Simulation summary

* Cu₂SiSe₃ [Cm], chemically ordered, Imm2: LDA (remark: doubtful: it includes the strain energy of another functional's geometry) E − E(Cc ordering) 4.490 meV/atom